| Formula | Space group | System | Functional | Energy relative to the R-3m order with 100% unlike pairs [meV/atom] |
|---|---|---|---|---|
| FeCu2Al4 | R3m | R3m order with 75% unlike pairs | r2SCAN meta-GGA | 43.36 |